First-principles data

At the r2SCAN level, an O atom (bonded to 1 In, 1 Ga and 1 Zn; 3.79 Å from the defect) at an O vacancy (charge 0; the missing O was bonded to 1 In, 1 Ga and 1 Zn; nearest metals Zn at 2.2 Å, In at 2.2 Å, Ga at 2.6 Å, Zn at 3.2 Å and Zn at 3.3 Å) in underdense amorphous InGaZnO4 of density 5.53 g/cm³ (remark: not checked against measurements; a learned potential made the glass; it may ionize in a larger cell; with the core hole its sign may differ) shows an O 1s binding energy shift without final-state effects, relative to the O average in the defect-free film of -0.12 eV and an initial-state chemical shift of the O 1s XPS binding energy from the same atom's defect-free value of -0.11 eV.